Calculated properties

SOGGA run on HfNb2C2 [Immm] finished: density of states within about 0.2 eV of the Fermi energy = 0.302 states/eV per atom
PET-MAD-S 1.6 (machine-learned potential) run on Au4Se4IBr3 [P1] finished: compression modulus = 15 GPa
r2SCAN run on AgIrCaBaN [Imma] finished: density = 7.289 g/cm³, mean distance to the closest neighbouring atom = 2.511 Å, cell parameter a = 7.535 Å, cell parameter along the b axis = 7.617 Å, c-axis lattice parameter = 7.804 Å, average nearest-neighbor distance around Ba (CN = 2) = 2.847 Å
PBEsol run on Al2VF4 [I4/mmm], same cell size and shape as VTl2F4 finished: mean distance d_avg of the 9 nearest atoms from the Al site = 2.947 Å
MACE-MPA-0 (machine-learned potential) run on NbHf3C4 [Cmmm] finished: E_f = -0.92 eV atom⁻¹
HSE03 run on Cu2Au2Ag [C2/c], +0.75% biaxial strain in the (001) plane finished: calculated band gap Eg = 0.00 eV
PBEsol run on NiZrTi2 [P4/mmm] finished: E_f = -0.19 eV atom⁻¹
OFR2 run on MoAgPt [I4mm] finished: E_f = 0.02 eV atom⁻¹
r2SCAN run on Pb4GeSn3 [Amm2] finished: longest Pb bond length in the first coordination shell = 3.000 Å
r2SCAN run on Al4C2SSe [I-4], [100], [001] shear strain component = +3.6% finished: lowest q = 0 optical phonon frequency ν_opt (minus sign if imaginary) = 173.5 1/cm, average electronic part of the relative permittivity = 6.335, static refractive index n(0) averaged over directions = 2.517
PET-OMat-S (machine-learned potential) run on Zn4Cu3Au [P4/mmm], [100], [001] shear strain component = +3% finished: lowest q = 0 optical phonon frequency ν_opt (minus sign if imaginary) = 72.64 1/cm
PET-MAD-S 1.6 (machine-learned potential) run on Ge2C3 [R3m] finished: volume = 10.7 Å³ per atom